Computed values

- monoclinic magnesium nickel silicide Mg3NiSi3 (#12), (10-1) facet, no spin: r2SCAN meta-GGA surface energy σ 1.03 J/m2
- rhombohedral thorium(IV) nitride (#166): r2SCAN+rVV10 bulk modulus B0 159 GPa
- orthorhombic Cd2ZnSe2S (#44), (132) facet: r2SCAN+rVV10 surface energy σ 0.51 J/m2
- C49 hafnium disilicide: r2SCAN meta-GGA shear modulus G 102 GPa, Young modulus 244 GPa
- defect chalcopyrite HgAl2Te4: r2SCAN+rVV10 r2SCAN-BTE κl ∥ a at 300 K 1.92 W/(m·K), κL along b at 300 K (r2SCAN, phonon BTE) 1.92 W/(m·K), r2SCAN BTE lattice thermal conductivity along c at 300 K 1.83 W/(m·K), κ-weighted median phonon MFP (r2SCAN, BTE, 300 K) 82.8 nm, κL (avg., isotopically pure, 300 K, r2SCAN-BTE) 1.91 W/(m·K), 4-phonon to total scattering rate ratio for heat-carrying modes (phonon BTE, r2SCAN, 300 K) 13.3 %
- trigonal scandium hafnium nitride ScHf2N3 (#164): r2SCAN meta-GGA density 10.69 g/cm³, decomposition energy ΔEd (compound minus competing phases) 12 meV per atom, DOS at the Fermi level 0.24 per eV per atom
- monoclinic Sr2P2S6 (#14), (010) facet: r2SCAN meta-GGA surface energy σ 0.38 J/m2
- cubic sodium oxide (#225): r2SCAN+U shear modulus G 35 GPa, Young modulus 85 GPa